Simulation summary

Calculations on MgZn2CdSSeTe2 (P1) with vdW-DF2 (remark: doubtful: it includes the strain energy of another functional's geometry) yield an alloy formation enthalpy from the P-4 parent compounds Zn2Cd2SSeTe2 and Mg2Zn2SSeTe2 of -0.150 meV atom⁻¹.